DFT (LDA) predicts that AgInSe₄Zn₂ (space group Pm, #6) (-1.2% biaxial strain in the (001) plane) has a cell volume per atom of 23.8 Å³/atom.

DFT-PBEsol gives AlLa (space group Pm3̄m, #221) (remark: without LO-TO splitting) a highest phonon wavenumber at q = 0 (without LO–TO splitting) of 198 1/cm.

rigid-ion Morse (force field) predicts that O₄SiSn (space group Cmmm, #65) (+4.5% shear strain between [001] and [010]) has a strain energy Es of 2.530 meV per atom and a shear stress of 1.911 GPa.

MACE-MPA-0 (machine-learned potential) gives NiPd₂RuSi₄ (space group Pm, #6) a cell volume per atom of 13.8 Å³/atom.